We ran r²SCAN+U on NaCa₂PuF₈ in I4/mmm, No. 139 and found that its mean Bader charge on sodium atoms is 0.91 e, its mean Bader charge on calcium atoms is 1.70 e, its mean Bader charge on plutonium atoms is 2.33 e and its mean Bader charge on fluorine atoms is -0.83 e.

We ran r²SCAN+U on MgNi₂O₄ in Cmcm, No. 63 and found that its mean Bader charge on magnesium atoms is 1.77 e, its mean Bader charge on nickel atoms is 1.44 e and its mean Bader charge on oxygen atoms is -1.16 e.

We ran DFT (r2SCAN) on ZnGaAl in C2/m, No. 12 and found that its mean Bader charge on zinc atoms is -0.26 e, its mean Bader charge on gallium atoms is -0.41 e and its mean Bader charge on aluminum atoms is 0.67 e.

When FeIrO₅ in P-1, No. 2 is calculated with r²SCAN+U, the mean Bader charge on iron atoms is 1.97 e, the mean Bader charge on iridium atoms is 2.45 e and the mean Bader charge on oxygen atoms is -0.88 e.

When V₁₄MoAl in P4/mmm, No. 123 is calculated with DFT (r2SCAN), the mean Bader charge on vanadium atoms is 0.11 e, the mean Bader charge on molybdenum atoms is -1.06 e and the mean Bader charge on aluminum atoms is -0.43 e.

We ran r²SCAN+rVV10 on Ag₃TaF₈ in C222, No. 21 and found that its mean Bader charge on silver atoms is 0.75 e, its mean Bader charge on tantalum atoms is 3.28 e and its mean Bader charge on fluorine atoms is -0.69 e.

We ran DFT (r2SCAN) on Ca₂Pd₃AuSb₄ in P-4m2, No. 115 and found that its mean Bader charge on calcium atoms is 1.47 e, its mean Bader charge on palladium atoms is -0.70 e, its mean Bader charge on gold atoms is -0.72 e and its mean Bader charge on antimony atoms is -0.03 e.

We ran DFT (r2SCAN) on K3LuF6 in C2/m and found that its mean Bader charge on potassium atoms is 0.90 e, its mean Bader charge on lutetium atoms is 2.32 e and its mean Bader charge on fluorine atoms is -0.84 e.

When GeO₂ in C2, No. 5 is calculated with DFT (r2SCAN), the mean Bader charge on germanium atoms is 2.53 e and the mean Bader charge on oxygen atoms is -1.26 e.

We ran DFT (r2SCAN) on LaIrSn₃ in I4mm, No. 107 and found that its mean Bader charge on lanthanum atoms is 1.55 e, its mean Bader charge on iridium atoms is -1.46 e and its mean Bader charge on tin atoms is -0.03 e.

We ran DFT (r2SCAN) on Ca₃Cd₂In in Cmmm, No. 65 and found that its mean Bader charge on calcium atoms is 1.31 e, its mean Bader charge on cadmium atoms is -1.24 e and its mean Bader charge on indium atoms is -1.45 e.

When Ra₂PBr in R-3m, No. 166 is calculated with r²SCAN+rVV10, the mean Bader charge on radium atoms is 1.40 e, the mean Bader charge on phosphorus atoms is -1.94 e and the mean Bader charge on bromine atoms is -0.86 e.

We ran r²SCAN+rVV10 on ZrS2Cl2 in C2/m and found that its mean Bader charge on zirconium atoms is 2.22 e, its mean Bader charge on sulfur atoms is -0.45 e and its mean Bader charge on chlorine atoms is -0.65 e.

When TaNiRhPt in I-4m2 is calculated with DFT (r2SCAN), the mean Bader charge on tantalum atoms is 1.64 e, the mean Bader charge on nickel atoms is -0.08 e, the mean Bader charge on rhodium atoms is -0.54 e and the mean Bader charge on platinum atoms is -1.01 e.

We ran DFT (r2SCAN) on Sc₂RhCu in Pmma, No. 51 and found that its mean Bader charge on scandium atoms is 1.54 e, its mean Bader charge on rhodium atoms is -1.75 e and its mean Bader charge on copper atoms is -1.33 e.

We ran r²SCAN+rVV10 on RbScIn₂Br₆ in R-3, No. 148 and found that its mean Bader charge on rubidium atoms is 0.85 e, its mean Bader charge on scandium atoms is 1.92 e, its mean Bader charge on indium atoms is 0.73 e and its mean Bader charge on bromine atoms is -0.71 e.